Relaxed structures from a DFT study of an ordered monolayer of the thiol C12H10S (R-SH → RS* + H*, R = biphenyl-4-yl, H* on a surface anion) on bare monoclinic HfO2(001)

They can include metastable forms, forms that only their symmetry keeps from distorting, and reference structures, such as a clean host or a free molecule. Many lattices were held, and may come from another functional. Learned potentials proposed many of the starting structures, and made any amorphous part.

A slab (24 C, 20 H, 16 Hf, 32 O and 2 S atoms), relaxed in rev-vdW-DF2 with the first 12 atoms held:
94
Lattice="-5.0895 5.1842 0 -5.0895 -5.1842 0 0 0 42" pbc="T T F"
O -6.136 -1.498 1
O -6.136 3.686 1
O -8.889 1.035 1.263
O -3.799 1.035 1.263
Hf -7.373 -0.235 1.895
Hf -2.283 -0.235 1.895
Hf -4.983 -2.785 2.099
Hf -4.983 2.399 2.099
O -8.629 -1.515 2.667
O -3.539 -1.515 2.667
O -6.546 1.299 2.998
O -1.456 1.299 2.998
O -6.239 -1.215 3.571
O -6.239 3.969 3.572
O -4.238 -3.558 4.023
O -4.237 1.626 4.021
Hf -7.697 -2.372 4.46
Hf -2.607 -2.372 4.463
Hf -5.432 0.219 4.83
Hf -0.343 0.218 4.832
O -8.9 -0.957 5.237
O -3.809 -0.957 5.238
O -7.011 1.298 5.759
O -1.925 1.296 5.761
O -6.563 -1.362 6.154
O -1.47 -1.358 6.16
O -4.691 -4.271 6.726
O -4.689 0.913 6.722
Hf -8.096 -0.225 7.078
Hf -3.007 -0.225 7.081
Hf -5.897 -2.837 7.493
Hf -5.876 2.355 7.501
O -4.195 -1.705 7.801
O -4.18 3.485 7.809
O -7.409 1.235 8.416
O -2.325 1.239 8.416
O -6.945 -1.275 8.804
O -1.872 -1.277 8.805
O -5.092 -3.51 9.41
O -5.055 1.676 9.387
Hf -3.512 -2.315 9.69
Hf -3.485 2.891 9.724
Hf -6.217 0.177 10.076
Hf -1.157 0.16 10.094
O -4.535 -0.84 10.431
O -4.563 4.347 10.407
O -2.469 1.544 10.981
O -7.414 1.681 10.954
H -7.228 2.111 11.83
H -2.4 1.793 11.931
S -6.946 -1.08 12.199
H -9.179 0.995 12.296
S -1.632 -1.016 12.353
H -4.253 0.483 12.47
C -8.847 0.736 13.299
C -3.758 0.521 13.44
C -7.884 -0.269 13.473
C -2.546 -0.167 13.617
H -5.042 -2.999 14.218
H -5.264 1.776 14.305
C -4.303 -3.786 14.397
C -4.341 1.222 14.498
C -7.573 -0.669 14.784
H -6.855 -1.477 14.946
C -1.978 -0.19 14.903
H -1.052 -0.746 15.071
C -9.039 1.045 15.712
C -3.763 1.23 15.781
H -4.659 -1.504 15.883
C -8.145 -0.029 15.877
C -2.581 0.483 15.957
H -6.372 2.056 16.065
C -4.801 -2.05 16.82
C -4.48 -3.418 16.886
H -7.849 -0.346 16.88
H -2.121 0.405 16.944
C -4.386 1.924 16.933
C -5.752 2.265 16.939
H -5.456 -0.293 17.888
C -5.235 -1.361 17.955
C -4.632 -4.076 18.121
H -2.33 -2.129 18.054
H -2.564 2.002 18.113
C -3.637 2.203 18.093
C -6.354 2.817 18.072
H -9.514 0.039 18.192
C -5.358 -2.023 19.179
C -4.239 2.745 19.227
C -5.604 3.042 19.229
C -5.063 -3.388 19.254
H -5.687 -1.476 20.066
H -3.63 2.944 20.113
H -6.082 3.461 20.118
H -5.173 -3.924 20.2

A slab (24 C, 20 H, 24 Hf, 48 O and 2 S atoms), relaxed in rev-vdW-DF2 with the first 18 atoms held:
118
Lattice="-10.179 5.1842 0 -5.0895 -5.1842 0 0 0 42" pbc="T T F"
O -11.226 -1.498 1
O -6.136 -1.498 1
O -11.226 3.686 1
O -13.978 1.035 1.263
O -8.889 1.035 1.263
O -3.799 1.035 1.263
Hf -12.462 -0.235 1.895
Hf -7.373 -0.235 1.895
Hf -2.283 -0.235 1.895
Hf -4.983 -2.785 2.099
Hf -10.072 2.399 2.099
Hf -4.983 2.399 2.099
O -8.629 -1.515 2.667
O -3.539 -1.515 2.667
O -8.629 3.67 2.667
O -6.546 -3.885 2.998
O -11.635 1.299 2.998
O -6.546 1.299 2.998
O -11.337 -1.221 3.597
O -6.242 -1.219 3.574
O -11.333 3.972 3.558
O -4.22 -3.58 3.985
O -9.318 1.616 4.023
O -4.228 1.595 4.012
Hf -2.603 -2.385 4.446
Hf -7.693 -2.395 4.459
Hf -7.705 2.811 4.488
Hf -5.437 -4.952 4.816
Hf -10.507 0.213 4.83
Hf -5.441 0.213 4.844
O -8.921 -1.009 5.273
O -3.855 -1.033 5.305
O -8.924 4.208 5.283
O -7.026 -3.915 5.726
O -12.076 1.277 5.69
O -7.017 1.283 5.763
O -6.566 -1.365 6.15
O -1.462 -1.365 6.11
O -11.684 -1.366 6.228
O -4.653 -4.166 6.657
O -9.769 0.918 6.742
O -4.687 0.939 6.726
Hf -8.131 -0.305 7.101
Hf -2.99 -0.224 7.065
Hf -13.178 -0.138 7.072
Hf -5.814 -2.742 7.546
Hf -5.917 2.322 7.528
Hf -10.899 2.427 7.473
O -9.359 -1.727 7.861
O -9.27 3.641 7.934
O -4.235 -1.517 8.042
O -12.544 1.454 8.223
O -7.4 -3.895 8.367
O -7.539 1.28 8.382
O -1.801 -1.21 8.671
O -6.963 -1.305 8.763
O -11.968 -1.184 9.024
O -4.998 -3.545 9.354
O -5.2 1.568 9.497
O -10.245 1.786 9.493
Hf -8.521 -2.57 9.687
Hf -3.267 -2.5 9.669
Hf -8.678 3.044 9.871
Hf -1.202 0.216 10.076
Hf -6.814 0.37 10.115
O -8.906 -0.653 10.343
Hf -10.885 0.01 10.259
O -12.724 1.07 10.806
O -9.674 4.477 10.76
O -7.487 -3.658 10.963
H -13.452 0.421 11.048
O -2.321 -1.297 11.102
O -7.685 1.812 11.068
S -5.384 -1.352 11.483
H -2.677 -1.133 12.003
S -11.23 -1.111 12.435
H -5.398 1.443 12.541
H -11.853 1.756 12.785
C -4.623 -0.568 12.879
C -10.297 0.282 13.067
C -4.74 0.805 13.139
C -10.85 1.571 13.168
H -8.517 -0.883 13.463
H -3.759 -2.43 13.589
C -8.998 0.091 13.58
C -3.811 -1.345 13.731
C -10.145 2.606 13.781
H -10.615 3.591 13.803
C -8.331 1.114 14.241
C -4.001 1.393 14.158
H -9.207 -2.719 14.334
C -8.89 2.405 14.378
H -6.949 -2.158 14.664
C -3.059 -0.741 14.742
H -7.344 0.894 14.651
H -9.796 4.959 14.908
C -3.109 0.647 14.95
C -8.194 3.495 15.107
C -13.879 -0.424 15.282
H -2.398 -1.363 15.353
H -6.394 2.357 15.536
C -6.904 3.315 15.643
C -6.783 -2.601 15.65
C -7.339 -3.86 15.945
C -13.213 0.61 15.939
H -13.718 1.571 16.066
H -5.567 -0.957 16.333
C -11.321 -0.835 16.292
C -11.924 0.416 16.441
C -5.993 -1.932 16.584
H -10.312 -1.006 16.677
H -11.393 1.229 16.942
C -1.964 0.743 17.192
H -2.393 -0.231 17.444
C -5.733 -2.514 17.827
C -6.258 -3.774 18.123
H -5.117 -1.99 18.562
H -6.054 -4.238 19.09
